Hf2Se (P63/mmc), (0001) surface
functional: r2SCAN
E_vac − EF: 4.91 eV

Zr2TiN2 (C2/m), (101) surface
functional: r²SCAN+rVV10
E_vac − EF: 2.67 eV

CrTi2O6 (P-31m), (11-22) surface
functional: PBEsol
E_vac − EF: 5.55 eV

BiIn3Te2(001) surface (I4/mmm, #139)
functional: r²SCAN+rVV10
E_vac − EF: 4.34 eV

Ti2Mn4Al3(01-12) surface (P-3m1, #164)
functional: r2SCAN
E_vac − EF: 3.71 eV

NiGeAs(100) surface (Pmn2_1, #31), non-spin-polarized
functional: r2SCAN
E_vac − EF: 4.73 eV

Mn2NbS6(20-1) surface (C2/m, #12)
functional: r²SCAN+rVV10
E_vac − EF: 5.54 eV

C14 YRu2(10-11) surface
functional: r²SCAN+rVV10
E_vac − EF: 3.31 eV